DFT results

optB88-vdW//rev-vdW-DF2 run on reaction cyclo[C(CHC)CCCHCH]* → cyclo[CCCCHCH]* + CHC* on Al-terminated RuAl(100) (remark: not checked against measurements) finished: energy of reaction with all species adsorbed separately = 1.08 eV
optB88-vdW//rev-vdW-DF2 run on hydrogen loss from adsorbed CH2NH (CH2NH* → CH2N* + H*) on the Ni/Si-terminated NiSi(010) slab with bulk axes b < a < c (remark: not checked against measurements) finished: energy of reaction with all species adsorbed separately = 0.46 eV